Calculated properties

Calculations on BiSeI (No. 11) with r²SCAN+rVV10 yield an effective electron mass in the b direction of 0.19 mₑ, an effective electron mass at 8° to the a direction of 0.22 mₑ and a me* at 8° from the ab-plane normal of 1.1 mₑ.
With DFT-r2SCAN, we obtain for CdZnS2 (No. 33) a c-axis electron effective mass of 0.18 mₑ, an effective electron mass in the b direction of 0.19 mₑ and an electron m* (∥ a) of 0.20 mₑ.
With r²SCAN+rVV10, we obtain for NiS2 (No. 166) an effective mass of conduction electrons within the a–b plane of 0.39 mₑ and a c-axis electron effective mass of 0.76 mₑ.
With DFT-r2SCAN, we obtain for K3Li2RuF9 (P-3m1) an effective mass of conduction electrons within the a–b plane of 35 mₑ.